[PET-OMat-S (machine-learned potential)] Ba4Ni (No. 43): shear modulus (Hill average) = 4.22 GPa, Young's modulus (Hill average) = 11.14 GPa, Poisson's ratio (Hill average) = 0.320, longitudinal speed of sound in a polycrystal = 2.016 km/s, transverse speed of sound in a polycrystal = 1.037 km/s, elastic Debye temperature = 92.93 K